Simulation summary

formula & symmetry & system & method & result \\
\hline
osbornite (TiN) & - & - & DFT (LDA) & density of states at the Fermi energy 0.395 states/eV per atom; avg. Fermi velocity vF 7.506 10⁵ m/s \\
K2HgBiF6 & Fm-3m & on the lattice of Rb2HgBiF6 & WC & density of states at the Fermi energy 0.321 states/eV per atom \\
NiNbMo2 & Fm-3m & on the lattice of TiNbMo2 & DFT-r2SCAN & density of states at the Fermi energy 1.613 states/eV per atom; Voigt–Reuss–Hill shear modulus 34.00 GPa; VRH-averaged elastic modulus E 95.10 GPa; C11 174.5 GPa; C12 146.7 GPa; C44 60.84 GPa \\
Fe4GeSi3 & R3 & +3% biaxial strain in the (0001) plane & AM05 & density of states at the Fermi energy 1.056 states/eV per atom; spin polarization near the Fermi level -37.36 %; highest spin moment of any atom 0.968 μB \\